Calculated properties

When the reaction O-H* + AlCl3 → O-AlCl2* + HCl (first ligand exchange) on (-111) surface of monoclinic HfO2, hydroxylated with 2.3 terminal and 2.3 bridging OH plus 2.3 H2O per nm² (simulation cell of area 1.31 nm²) is calculated with r2SCAN+rVV10 (remark: other bonds change too), the length of the new Al-O bond in the product is 1.81 Å.

When the reaction O-Al(OMe)2* + H2O → O-Al(OH)(OMe)* + MeOH (co-reactant's ligand exchange; following O-H* + Al(OMe)3 → O-Al(OMe)2* + MeOH; the grafted Al is bonded to one O and two OH of the surface) on hydroxylated α-Al2O3(0001), with 15.3 bridging OH per nm² (simulation cell of area 1.37 nm²) is calculated with r2SCAN+rVV10, the length of the new Al-O bond in the product is 1.79 Å.